With rSCAN, we obtain for trigonal PbSnTa$_{2}$S$_{4}$ [P$\bar{3}$m1] (1/1 SL) (remark: doubtful: it includes the strain energy of another functional's geometry) a formation energy of -0.98 eV atom⁻¹.

Calculations on a nanosheet of TaS$_{2}$ (tantalum disulphide) (parallel bilayer, S-on-Ta stacking) with GGA-PBE yield an average DOS within approximately ±0.2 eV of the Fermi level of 0.483 states/eV per atom.